| Formula | Theory | Ideal work of separation [J m-2] | Shortest interatomic distance across the interface [angstrom] | Dipole-induced potential shift at the interface [eV] |
|---|---|---|---|---|
| SrF2(111) (Fm-3m) on SrN2O6(111) (Pa-3) | r2SCAN+rVV10 | 0.293 | 2.65 | -0.560 |